Computed values

Task: estimate the RPBE ΔSCF on r2SCAN+rVV10 geometries result for a surface Ru atom (bonded to 6 Al and 4 Ru, and to O of the adsorbate; level with the adsorbate-free surface's top heavy atom; one of 2 alike) beside reacted RuO4 (split into O2Ru (on Al and Ru) and 2 × O (on Al and Ru)) on clean (110) surface of RuAl (surface coverage 1.00 nm⁻²) (remark: its lab check passed, but had no case like this; its calibration, in a metal, may not carry over; other products may be lower).
Answer: E_B(Ru 3d5/2) (E_F = 0, calibrated to one experimental line) 279.00 eV

Task: estimate the rev-vdW-DF2 result for the band of the Mo-O stretch of O bonded to Mo and Si (mixed with the Si-O stretch of O bonded to Mo and Si; one mode per cell) at the reacting site after the step O-MoCl4* + H2O + H2O → O-MoCl3(OH)* + HCl + H2O (earlier: MoCl5 binds at O-H and loses Cl as HCl) on α-cristobalite SiO2(101) with 4.9 single silanols per nm² (1.6 nm² cell) (remark: such values missed their lab check in r2SCAN+rVV10; the product may have lower forms).
Answer: harmonic frequency 935 cm^-1